DFT results

[r2SCAN] rhombohedral AgLi4NBr2 [#166] (remark: doubtful): orientationally averaged electronic relative permittivity ε_r,∞ = 4.611, long-wavelength refractive index n_∞ averaged over polarisation directions = 2.147
[r2SCAN] WAlO4 [C2/m], -1% biaxial strain in the (001) plane: E_strain = 2.696 meV atom⁻¹, mean in-plane normal stress in the tension-positive convention = -4.386 GPa